Computed values

crystal	system	theory	remark	¹⁷O quadrupolar coupling constant C_Q [MHz]	quadrupole asymmetry parameter η
InGaZnO4 in a low-density amorphous state at 5.53 g/cm³	O atom (bonded to 1 Ga and 2 Zn; 3.95 Å from the defect) at an O vacancy (charge +2; the missing O was bonded to 2 In and 1 Ga; nearest metals In at 2.2 Å, Ga at 2.3 Å, In at 2.4 Å, In at 3.3 Å and Ga at 3.6 Å)	DFT (r2SCAN)	such values missed their lab check; a learned potential made the glass	4.31	0.51